formula & case & method & remark & result \\
\hline
bare (111)-oriented iridium surface & Sn atom (bonded to 4 N, and to 2 Ir of the surface) of intact adsorbed Sn(NMe2)4, surface coverage 0.98 nm⁻² & r2SCAN ΔSCF on r2SCAN+rVV10 geometries & not checked against measurements; partly dissociated, with a bond stretched by over 18%; at best metastable, as a reacted form is lower & core-level Sn 3d5/2 binding-energy shift (relative to Sn bonded to 4 N in gaseous Sn(NMe2)4, after adding the adsorbate-free surface's work function) -0.85 eV; initial-state part of the Sn 3d5/2 shift (relative to Sn bonded to 4 N in gaseous Sn(NMe2)4, after adding the adsorbate-free surface's work function) 1.48 eV; final-state (screening) part of the Sn 3d5/2 shift (relative to Sn bonded to 4 N in gaseous Sn(NMe2)4, after adding the adsorbate-free surface's work function) -2.33 eV \\
gaseous tetrakis(tert-butoxo)tin (Sn(OtBu)4) & Sn atom (bonded to 4 O), isolated molecule & PBEsol ΔSCF on r2SCAN+rVV10 geometries & - & core-level Sn 3d5/2 binding-energy shift (relative to Sn bonded to 4 C in gaseous SnMe4) 0.81 eV \\
hydroxylated α-Al$_{2}$O$_{3}$(0001) slab carrying 15.3 bridging OH groups per square nanometer of surface & Sn atom (bonded to 4 F, and to 2 O of the surface) of intact adsorbed SnF4, surface coverage 0.73 nm⁻² & PBEsol ΔSCF on r2SCAN+rVV10 geometries & not checked against measurements; at best metastable, as a reacted form is lower; a bond of the surface opens & Sn 3d5/2 BE shift from Sn with 4 bonded F neighbors in SnF$_{4}$ vapor -4.93 eV \\
α-cristobalite SiO2(101) with 4.9 single silanols per nm² & Sn atom (in C4H12N2Sn; bonded to 2 N, and to O of the surface) of the adsorbed product of the step O-Sn(NMe2)3* + H → O-Sn(NMe2)2* + HNMe2 (earlier: Sn(NMe2)4 binds at O-H and loses NMe2 as HNMe2), coverage 0.61 per nm² & r2SCAN ΔSCF on r2SCAN+rVV10 geometries & not checked against measurements; the product may have lower forms & core-level Sn 3d5/2 binding-energy shift (relative to Sn bonded to 4 N in gaseous Sn(NMe2)4) 0.45 eV; initial-state part of the Sn 3d5/2 shift (relative to Sn bonded to 4 N in gaseous Sn(NMe2)4) 1.03 eV; final-state (screening) part of the Sn 3d5/2 shift (relative to Sn bonded to 4 N in gaseous Sn(NMe2)4) -0.58 eV \\
pristine NiSi(010) in the Pnma setting with b as the smallest lattice parameter & Sn atom (in Cl2Sn; bonded to 2 Cl, and to Si of the surface) of reacted SnCl4 (split into Cl2Sn (on Ni and Si) and 2 × Cl (on Si)), surface coverage 0.89 nm⁻² & RPBE ΔSCF on r2SCAN+rVV10 geometries & not checked against measurements; the thin slab distorts; the surface is metastable, as it has a lower form; other products may be lower & Sn 3d5/2 chemical shift from tin bonded to 4 Cl in the free SnCl$_{4}$ molecule, vacuum-referenced by adding the adsorbate-free surface's work function -4.52 eV \\
pristine p(2×2)-reconstructed Si(100) with buckled dimers & Sn atom (in C6H18N3Sn; bonded to 3 N) of reacted Sn(NMe2)4 (split into C6H18N3Sn (on Si) and C2H6N (on Si)), surface coverage 0.85 nm⁻² & PBEsol ΔSCF on r2SCAN+rVV10 geometries & not checked against measurements; other products may be lower & core-level Sn 3d5/2 binding-energy shift (relative to Sn bonded to 4 N in gaseous Sn(NMe2)4) -0.13 eV \\
bare SnO$_{2}$ rutile (110) surface & surface Sn atom (bonded to 5 O, and to O of the adsorbate; 1.4 Å below the adsorbate-free surface's top heavy atom) beside the adsorbed product of the step MoO2Cl2 → MoO2Cl* + Cl*, surface coverage 0.78 nm⁻² & PBEsol ΔSCF on r2SCAN+rVV10 geometries & its lab check passed, but had no case like this; the product may have lower forms & E$_{B}$(Sn 3d5/2) − E$_{B}$(substrate Sn 3d5/2) 0.40 eV \\
TiN(111), with a full layer of O in the places of the next N, and H on one O in three & Sn atom (in C6H20N3Sn, which has no bond to the surface; bonded to 3 N) of reacted Sn(NMe2)4 (split into C6H20N3Sn (with H2 from the slab, with no bond to the surface) and C2H7N (with H from the slab, with no bond to the surface)), coverage 1.08 per nm² & r2SCAN ΔSCF on r2SCAN+rVV10 geometries & not checked against measurements; an idealized termination; other products may be lower; the hole is probably overscreened in this small cell; a charge-transfer final state, so the main line may lie higher & core-level Sn 3d5/2 binding-energy shift (relative to Sn bonded to 4 N in gaseous Sn(NMe2)4, after adding the adsorbate-free surface's work function) -1.40 eV; final-state (screening) part of the Sn 3d5/2 shift (relative to Sn bonded to 4 N in gaseous Sn(NMe2)4, after adding the adsorbate-free surface's work function) -1.15 eV \\
gaseous tetraethyltin (SnEt4) & Sn atom (bonded to 4 C), free gas-phase molecule & HSE06 ΔSCF on r2SCAN+rVV10 geometries & - & core-level Sn 3d5/2 binding-energy shift (relative to Sn bonded to 4 C in gaseous SnMe4) -0.46 eV \\
Mo(110) with one threefold-site O atom per two top-layer Mo atoms (2×1 periodicity) & Sn atom (bonded to 4 N, and to 2 O of the surface) of intact adsorbed Sn(NMe2)4, surface coverage 0.89 nm⁻² & RPBE ΔSCF on r2SCAN+rVV10 geometries & not checked against measurements & core-level Sn 3d5/2 binding-energy shift (relative to Sn bonded to 4 N in gaseous Sn(NMe2)4, after adding the adsorbate-free surface's work function) -0.37 eV \\
gaseous tin tetrabromide (SnBr4) & Sn atom (bonded to 4 Br), isolated molecule & PBEsol ΔSCF on r2SCAN+rVV10 geometries & - & core-level Sn 3d5/2 binding-energy shift (relative to Sn bonded to 4 C in gaseous SnMe4) 3.07 eV \\
bare (0001)-oriented ruthenium surface & Sn atom (bonded to 4 N, and to 2 Ru of the surface) of intact adsorbed Sn(NMe2)4, surface coverage 0.99 nm⁻² & PBEsol ΔSCF on r2SCAN+rVV10 geometries & not checked against measurements; partly dissociated, with a bond stretched by over 18%; at best metastable, as a reacted form is lower & core-level Sn 3d5/2 binding-energy shift (relative to Sn bonded to 4 N in gaseous Sn(NMe2)4, after adding the adsorbate-free surface's work function) -1.09 eV \\